Calculated properties

YZr₂Ga₄ (space group I4/mmm) by r2SCAN -> reflectance trough wavelength 400 nm, reflectance at the dip 43 %